RbCdCl3 (Pnma), O replacing Cl, on the 4c site with fractional coordinates (0.47, 0.25, 0.1)
functional: r²SCAN+rVV10 with HSE06 band edges
luminescence band width at 300 K for capture of an electron by the defect with charge 0: 0.62 eV

Ba3MgTa2O9 (P-3m1), Ti on Ta's site
functional: r²SCAN with HSE06 band edges
luminescence band width at 300 K for capture of an electron by the defect with charge 0: 0.69 eV

LiMg2InSe4 (Pmn21), Mn replacing Mg
functional: r²SCAN+rVV10 with HSE06 band edges
luminescence band width at 300 K for capture of an electron by the defect with charge +1: 0.33 eV

InAlP2 (P-4m2), P on Al's site
functional: r²SCAN with HSE06 band edges
300 K emission peak width (FWHM) for capture of a VBM hole by the 0 charge state: 0.30 eV

Ag4P2S7 (C2/c), Ag self-interstitial
functional: r²SCAN with HSE06 band edges
300 K emission peak width (FWHM) for capture of a VBM hole by the -1 charge state: 0.41 eV

monoclinic AlNbO4 (C2/m), W on Nb's site
functional: r²SCAN with HSE06 band edges
remark: further charges may be stable
300 K emission peak width (FWHM) for capture of a VBM hole by the 0 charge state: 0.68 eV

ordered AgIn0.5Ga0.5S2 (I-4), N replacing S
functional: r²SCAN with HSE06 band edges
luminescence band width at 300 K for capture of an electron by the defect with charge 0: 0.25 eV

Zn2GaPN4 (I-4), Eu replacing Zn, on the 2c site with fractional coordinates (0, 0.5, 0.25)
functional: r²SCAN with HSE06 band edges
luminescence band width at 300 K for capture of an electron by the defect with charge +1: 0.43 eV

double perovskite Ba2MgMoO6, K replacing Ba
functional: r²SCAN with HSE06 band edges
luminescence band width at 300 K for capture of an electron by the defect with charge 0: 0.66 eV

K2Ca6Si4O15 (P2/c), K-on-Ca antisite defect, crystallographic site 2e, x/a = 0, y/b = 0.7, z/c = 0.25
functional: r²SCAN with HSE06 band edges
remark: further charges may be stable
luminescence band width at 300 K for capture of an electron by the defect with charge 0: 0.77 eV

ordered Hf0.5Zr0.5O2 (P21), H replacing O, site 2a: 0.43 0.14 0.37
functional: r²SCAN with HSE06 band edges
remark: further charges may be stable
300 K emission peak width (FWHM) for capture of a VBM hole by the 0 charge state: 0.63 eV

spinel Sn3N4, Sn-site vacancy, on the 16d position, fractional coordinates 0.5, 0.5, 0.5
functional: r²SCAN with HSE06 band edges
remark: further charges may be stable
luminescence band width at 300 K for capture of an electron by the defect with charge +3: 0.43 eV

ordered Mg0.75Zn0.25Te (P-43m), vanadium replacing Mg
functional: r²SCAN+rVV10 with HSE06 band edges
luminescence band width at 300 K for capture of an electron by the defect with charge +1: 0.30 eV

GaAl3N4 (Pm), C on N's site, site 1a at 0.39 0 1.0
functional: r²SCAN with HSE06 band edges
luminescence band width at 300 K for capture of an electron by the defect with charge 0: 0.59 eV

Cd4ZnS5 (R3m), Cd vacancy, site 3a at 0 0 0.2
functional: r²SCAN with HSE06 band edges
remark: further charges may be stable
luminescence band width at 300 K for capture of an electron by the defect with charge -1: 0.36 eV

rock-salt KH, H-site vacancy
functional: r²SCAN with HSE06 band edges
300 K emission peak width (FWHM) for capture of a VBM hole by the 0 charge state: 0.59 eV

SrMg2S3 (P-3m1), Li replacing Mg
functional: r²SCAN with HSE06 band edges
remark: further charges may be stable
luminescence band width at 300 K for capture of an electron by the defect with charge 0: 0.50 eV

Pd3P2S8 (P-3m1), interstitial S
functional: r²SCAN+rVV10 with HSE06 band edges
luminescence band width at 300 K for capture of an electron by the defect with charge +1: 0.46 eV

perovskite CaSnO3, Li replacing Ca
functional: r²SCAN with HSE06 band edges
luminescence band width at 300 K for capture of an electron by the defect with charge 0: 0.64 eV

PbSb2O6-type CaSb2O6 (P-31m), Fe replacing Sb
functional: r²SCAN with HSE06 band edges
remark: further charges may be stable
300 K emission peak width (FWHM) for capture of a VBM hole by the -1 charge state: 0.54 eV

SrAl4O7 (C2/c), Ti replacing Al, on the 8f position with (x, y, z) = (0.17, 0.09, 0.79)
functional: r²SCAN with HSE06 band edges
300 K emission peak width (FWHM) for capture of a VBM hole by the 0 charge state: 0.86 eV

Ba2CaF6 (Immm), Li on Ca's site
functional: r²SCAN with HSE06 band edges
remark: further charges may be stable
luminescence band width at 300 K for capture of an electron by the defect with charge 0: 1.01 eV

CuScS2 (P3m1), Zr replacing Sc
functional: r²SCAN with HSE06 band edges
300 K emission peak width (FWHM) for capture of a VBM hole by the 0 charge state: 0.25 eV

CaGe(BO3)2 (R-3), Li replacing Ca
functional: r²SCAN with HSE06 band edges
remark: further charges may be stable
luminescence band width at 300 K for capture of an electron by the defect with charge 0: 0.88 eV